DFT results

PtCaN [P42/mmc] by r²SCAN -> resistivity at 300 K 5 μΩ cm
CsBH4 [F-43m] by r²SCAN -> lattice constant a 7.337 Å, density 2.485 g/cm³, mean distance to the nearest neighbour 1.543 Å [lab value: CsBH4 (Fm-3m): density = 2.4 g/cm³]
CsLiI2 [P4/nmm], -3% uniaxial strain along [001] by GGA-PBEsol -> static dielectric constant 8
In2ScLaO6 [R-3] by SevenNet-l3i5 (machine-learned potential) -> volume 15 Å³ per atom